Cs2KUS4 (#10) by r2SCAN+rVV10 => n-type DOS effective mass 18 m_e, conduction band effective density of states Nc at 300 K 1.9e+21 cm^-3, gap to the next-higher conduction band in the same spin channel 0.00 eV, mdh* 26 m_e, effective valence band density of states (300 K) 3.3e+21 cm^-3, energy offset ΔE to the next same-spin valence band 0.16 eV
chromium disilicide (#139) by r2SCAN meta-GGA => DOS(EF) 0.054 per eV per atom